[TASK] Si dangling bond (backed by two N and one O) with P in place of the Si near the interface of Si4O5N2 on Si(001), in the amorphous Si₄O₅N₂, 4.1 Å away from interface 1 (remark: one site in one model; shallow levels aren't counted; includes a wider rearrangement of the stack): charge state of lowest formation energy over the whole Si band gap = 0.00 e
[ωB97M-V//ωB97X-D3(BJ)] gas-phase dissociation ZrF4(SMe2)⁻ (in loosely held pieces) → ZrF3(SMe2)⁻ + F (remark: not checked against measurements; a ground state's spin is unsure): fragmentation energy at 0 K = 6.88 eV
[ωB97M-V with measured sublimation enthalpies and rev-vdW-DF2's formation energy of the solid] reaction Ta((CH3)3CN)(N(CH3)2)3(g) + 6 Al(C2H5)3(g) → Al3Ta(s) + 3 Al(N(CH3)2)(C2H5)2(g) + (CH3)3CNH2(g) + 12 C2H4(g) + 5 H2(g) (remark: this method missed its lab check): reaction enthalpy at 298 K = 7.86 eV
[r²SCAN] SiC (P63mc), interstitial C at the C core of the basal 90° Shockley partial, 4H polytype, Burgers vector 1/3⟨1-100⟩, line along ⟨11-20⟩, glide plane (0001), core structure: glide set, with the double-period reconstruction, one defect per 12.3 Å of line (remark: not checked against measurements): core-site defect level (0/-1) above bulk Ev = 1.69 eV, (+2/+1) transition level above the bulk valence band maximum for the defect in bulk material = 0.63 eV, (+1/0) transition level above the bulk valence band maximum for the defect in bulk material = 1.13 eV, (0/-1) transition level above the bulk valence band maximum for the defect in bulk material = 2.22 eV, (-1/-2) transition level above the bulk valence band maximum for the defect in bulk material = 2.32 eV